Simulation summary

Compound, Symmetry, Case, Functional, Remark, Result
B₂PSb, R3m, "point defect Si_P (site 2 of 2), 1 in 18", vdW-DF-cx, doubtful: it includes the strain energy of another functional's geometry, substitution energy E_sub 0.27 eV
PdAg2, Pnma, -, r2SCAN meta-GGA, -, volume 16.6 Å³/atom
CaMo₂O₁₀Pb₃, Pmm2, -, r2SCAN+rVV10, -, calculated density 5.978 g/cc; avg. NN distance r_NN 1.970 Å; lattice parameter a 5.686 Å; b lattice parameter 5.890 Å; cell parameter along the c axis 8.406 Å; average distance between Pb and its 4 nearest neighbours 2.379 Å
ordered Zr₀.₈Ti₀.₂C, I4/mmm, "(0 0 1) surface, 11.5 Å film", DFT-LDA, doubtful: it includes the strain energy of another functional's geometry, surface energy γ 2.01 J/m²
Hf₂N₄ScZr, P2/m, "point defect V_Hf× (site 1 of 2), 32-atom cell", HSEsol, -, density of states within about 0.4 eV of the Fermi energy 0.195 states/eV per atom
ordered Sn₃.₅Ge₀.₅Si₃C, Pm, -, DFT (PBEsol), -, enthalpy of formation 0.37 eV per atom
Cd₃GeIn₂O₈, Cm, "point defect Cd_In× (6-fold site), 28-atom cell", DFT (PBEsol), -, max. atomic spin moment m_s 0.143 μB
Co3Cu5, Fmmm, -, r2SCAN meta-GGA, -, lattice parameter a 4.927 Å; b lattice parameter 7.516 Å; cell parameter along the c axis 9.806 Å; calculated density 9.046 g/cc; avg. NN distance r_NN 2.426 Å; average distance between Co and its 12 nearest neighbours 2.522 Å
ScAu3, Pmmn, "(001) surface, 10.0 Å film", TM, -, surface energy γ 1.40 J/m²
AlHO₄Sr₃, I4/mcm, "point defect V_Al×, 36-atom cell, from the pure elements", r2SCAN meta-GGA, -, formation energy 12.03 eV
NSc₂Sn, R-3m, "(11-20) surface, 9.8 Å film", r2SCAN meta-GGA, -, WF 3.05 eV
Al5P2As2Sb, Cm, -, SCAN, doubtful, electron band mass 0.32 m_e
Ni₆Ti₇, R-3m, "(10-11) surface, 8.2 Å film", SevenNet-l3i5 (machine-learned potential), -, surface energy γ 1.58 J/m²
Cu₅PtSc₆, Cmmm, "(0 1 0) surface, 20.5 Å film", r2SCAN meta-GGA, -, surface energy γ 1.44 J/m²
ordered AgCl₀.₅I₀.₅, I-42d, -, HSE06 hybrid DFT, -, calculated VBM–CBM gap 2.48 eV
BaLaTe₂, R-3m, -, r2SCAN meta-GGA, -, density of states within about 0.2 eV of the Fermi energy 0.517 states/eV per atom; mean carrier speed at the Fermi energy 4.939 10⁵ m/s